r2SCAN run on amorphous Ga-Zn oxide (Ga:Zn = 1:1), Ga atom (bonded to 4 O; 3.97 Å from the defect) at interstitial H (charge -1; as a hydroxyl; nearest metals Ga at 2.5 Å, Zn at 2.6 Å, Zn at 2.7 Å, Ga at 2.7 Å and Ga at 3.6 Å) (remark: such values missed their lab check; a learned potential made the glass; metals trap two of the electrons; includes a lasting rearrangement of the glass) finished: ⁷¹Ga quadrupole coupling constant (C_Q) = -8.5 MHz, asymmetry parameter of the nuclear quadrupole interaction = 0.79
HSE06 on r²SCAN geometries run on amorphous Ga-Zn oxide (Ga:Zn = 5:1), Ga atom (bonded to 4 O; 2.72 Å from the defect) at interstitial H (charge -1; as a hydroxyl; nearest metals Ga at 2.5 Å, Zn at 2.5 Å, Ga at 2.6 Å, Ga at 2.7 Å and Ga at 2.9 Å) (remark: such values missed their lab check; a learned potential made the glass; metals trap two of the electrons) finished: ⁷¹Ga quadrupole coupling constant (C_Q) = -17.6 MHz
r2SCAN run on amorphous In-Ga-Zn oxide (In:Ga:Zn = 2:1:2), Ga atom (neighbours O at 1.84, 1.97, 1.99 and 2.19 Å; H at 1.56 Å; nearest metal Ga at 3.07 Å; 1.56 Å from the defect) at an O vacancy with one H 2.9 Å away (charge -1; as H on metal; the missing O was bonded to 2 Ga and 1 Zn; the metals nearest to the vacant site are In at 2.1 Å, In at 2.1 Å, Zn at 2.2 Å, Zn at 3.3 Å and Ga at 3.4 Å) (remark: such values missed their lab check; a learned potential made the glass; it may ionize in a larger cell; metals trap two of the electrons, and in HSE06 such forms are almost never as stable as charge +1; includes a lasting rearrangement of the glass; the sign means little, as η is near 1) finished: ⁷¹Ga quadrupole coupling constant (C_Q) = 18.3 MHz, asymmetry parameter of the nuclear quadrupole interaction = 0.94
r2SCAN run on amorphous Ga2O3, Ga atom (bonded to 5 O; 3.01 Å from the defect) at interstitial H (charge -1; as H on metal; nearest metals Ga at 1.6 Å, Ga at 1.8 Å, Ga at 2.8 Å, Ga at 2.8 Å and Ga at 3.0 Å) (remark: such values missed their lab check; a learned potential made the glass; usually not the lowest form at this charge; includes a lasting rearrangement of the glass) finished: ⁷¹Ga quadrupole coupling constant (C_Q) = -12.6 MHz, asymmetry parameter of the nuclear quadrupole interaction = 0.44